When orthorhombic Rb₆TeSe₂ [#71] is calculated with DFT (PBEsol), the mean distance from Te to its 8 nearest neighbours is 3.600 Å.